With r2SCAN, we obtain for the Al-Al pair (Al on Si's site) in NiSi (Pnma) (MnP-type structure, 96-site supercell) a d(Al–Al) in the lowest-energy structure found of 2.98 Å.